Simulation summary

Formula & Case & Functional & Remark & Result \\
\hline
organosilica glass (SiCOH) with equimolar CH3 and Si (model composition Si22C22O33H66) & reaction Si-CH3 + HF → Si-F + CH4 of one molecule with one Si-CH3 bond, TS at a single typical site (before reaction: bond length 1.84 Å, Si under attack with 3 O and 1 C neighbors, departing C with 3 H and 1 Si at 110°, 111° and 113° to the bond) & r2SCAN+rVV10 & the glass is a bond-switching model & imaginary wavenumber with the rest of the glass held still 630 cm-1; distance from the attacked Si to the leaving C 2.11 Å; distance from the attacked Si to the molecule's F 1.99 Å; distance from the molecule's F to the transferred H 1.25 Å; distance from the leaving C to the transferred H 1.28 Å \\
Si28B24N54C8H10 model of amorphous SiBCN with 8 at.% hydrogen & reaction B-N + H2O → B-OH + H-N of one molecule with one B-N bond, at one 1.49 Å bond picked as typical, with the attacked B bonded to 2 N and 1 C, and the leaving N to 1 B and 2 Si at angles of 104° and 129° to the bond, at the transition state & r2SCAN+rVV10 & the glass is a bond-switching model & imaginary wavenumber with the rest of the glass held still 1405 cm-1; distance from the attacked B to the leaving N 1.70 Å; distance from the attacked B to the molecule's O 1.57 Å; distance from the molecule's O to the transferred H 1.27 Å; distance from the leaving N to the transferred H 1.31 Å \\